compound & space group & case & functional & calculated widest gap near the Fermi level [eV] & calculated gap between filled and empty levels [eV] \\
\hline
Ga5AlP2Sb4 & P1 & neutral Ga vacancy (site 2 of 3), 24-atom cell & HSE06 & 0.576 & 0.000 \\